First-principles data

Pb₂ZrTiO₆ (R3m) was studied in PBEsol0 (remark: doubtful: the step to a band edge, which was taken from another method's bands, may not hold here), where its computed band gap equals 4.8 eV. Au₅Pd₃Sn₈ (P-3m1) (+1.5% (0001) biaxial strain, out-of-plane dimension fixed) was studied in r2SCAN meta-GGA, where its computed band gap equals 0.0 eV. Within MACE-MPA-0 (machine-learned potential), Cd₃In (Pm-3m) (remark: without LO-TO splitting) is found to have a top optical phonon of 110 cm⁻¹. Within rev-vdW-DF2, TlAl (Cmmm) is found to have a computed band gap of 0.0 eV. Within DFT (PBE), ZrSiC2 (Cm) (-1% uniaxial strain along [001]) is found to have a volume of 12 Å³ per atom. Within r2SCAN meta-GGA, rhombohedral BaTiO3 (R3m) (+4.5% shear strain between [0001] and [11-20]) is found to have an energy relative to the unstrained cell of 3.311 meV/atom and a shear stress of 2.024 GPa. Within r2SCAN meta-GGA, Ba2ReCrO6 (I4/mmm) is found to have a net moment of 0.0 μB per atom. A freestanding sheet of Bi₂S₃ (ε_biax = -1% in plane) was studied in r2SCAN meta-GGA, where its mean electron mass equals 0.16 electron masses.